| compound | theory | remark | result |
|---|---|---|---|
| film of BaF2(111) on cubic ZrO2(111) | r²SCAN+rVV10 | - | work per unit area to separate the interface into two free surfaces 0.540 J/m²; shortest nearest-neighbor distance across the interface 2.13 angstrom; potential step due to the interface dipole -0.966 eV |
| film of TiC(100) on Mg2SiO4(100) | r²SCAN+rVV10 | this method failed a lab check: work of separation | work per unit area to separate the interface into two free surfaces 1.15 J/m² |